A neutral O interstitial in V2H (I41/amd) (24-atom cell, V-rich) was studied in r²SCAN (remark: doubtful), where its formation energy equals -2.97 eV.
Within GGA-PBE, N substituting for O (site 3 of 3) in Sn3GeO8 (Immm) (1 in 16) is found to have a largest local spin magnetic moment μ_spin of 0.929 μ_B.